DFT results

When ZnMgO2 (Pm, monoclinic) (shear strain of +0.75% between the [001] and [010] directions) is calculated with GGA-PBEsol (remark: without LO-TO splitting), the ω_max(Γ) is 595 cm-1. We ran GGA-PBEsol on ZnMg3O4 (Pm-3m, cubic) (uniaxial strain ∥ [111]: +2.4%) (remark: without LO-TO splitting) and found that its ω_max(Γ) is 507 cm-1. When Cd3ZnTe4 (P-43m, cubic) (uniaxial strain ∥ [110]: -1.2%) is calculated with MACE-MPA-0 (machine-learned potential) (remark: without LO-TO splitting), the ω_max(Γ) is 150 cm-1. When ZnCdO2 (Pmc21, orthorhombic) (+2.25% (010) biaxial strain) is calculated with PET-OMat-S (machine-learned potential) (remark: without LO-TO splitting), the ω_max(Γ) is 485 cm-1.